Computed values

SbNbO4 (space group P21/c), started as P-1 | r2SCAN meta-GGA | energy relative to the P21/c phase: 0.00 meV atom⁻¹
MnCoNi2 (space group Pmmm), uniaxially strained by +1% along [001] | CHGNet 0.3.0 (machine-learned potential) | cell volume per atom: 11.1 Å³/atom
lanthanum copper oxyselenide (space group P4/nmm), biaxially strained by +1% in the (001) plane | DFT (PBEsol) | ε_s: 21.4
CoRu2Ni (space group P3m1) | PET-OMat-S (machine-learned potential) (remark: without LO-TO splitting) | highest phonon wavenumber at q = 0 (without LO–TO splitting): 270 cm⁻¹
NiAs-type TiAs (space group P63/mmc), +1.6% biaxial strain in the (0001) plane, other dimensions held | DFT (PBEsol) | mean nearest-neighbour distance: 2.606 Å | shortest As nearest-neighbour distance: 2.606 Å | largest As–ligand distance in the first coordination shell: 2.606 Å
GeCSi10 (space group Cm), [010], [001] shear strain component = +1.12% | GFN1-xTB (tight binding) | strain-induced change in total energy: 0.289 meV atom⁻¹ | shearing stress (τ): 0.404 GPa
GaAlAsSb (space group R3m), [1-100], [11-20] shear strain component = +4.5% | DFT (PBEsol) | mean nearest-neighbour distance: 2.499 Å | shortest As nearest-neighbour distance: 2.459 Å | largest As–ligand distance in the first coordination shell: 2.542 Å
Mn2IrCoGe2 (space group P-6m2) | MACE-MPA-0 (machine-learned potential) | cell volume per atom: 13.6 Å³/atom